* TiNbC2 in P4/mmm: r²SCAN elastic constant C13 117.7 GPa, elastic constant C33 651.1 GPa, elastic constant C44 196.7 GPa, Poisson's ratio from the Hill-averaged bulk and shear moduli 0.202, isotropic aggregate VP 9.578 km s⁻¹, transverse sound velocity vt of the polycrystalline aggregate 5.855 km s⁻¹
* ordered InAs0.5Sb0.5 in P-4m2, #115: GGA-PBE (remark: doubtful) elastic constant C13 32.01 GPa, elastic constant C33 61.15 GPa, elastic constant C44 26.41 GPa
* SrNa4Se2I2 in P4/mmm, #123: GGA-PBEsol elastic constant C13 13.84 GPa, elastic constant C33 23.82 GPa, elastic constant C44 5.25 GPa, Poisson's ratio from the Hill-averaged bulk and shear moduli 0.367, isotropic aggregate VP 2.843 km s⁻¹, transverse sound velocity vt of the polycrystalline aggregate 1.302 km s⁻¹
* ordered AlSe0.5S0.5 in P-6m2, #187: PBE+D3 elastic constant C13 12.06 GPa, elastic constant C33 43.36 GPa, elastic constant C44 8.98 GPa, Poisson's ratio from the Hill-averaged bulk and shear moduli 0.262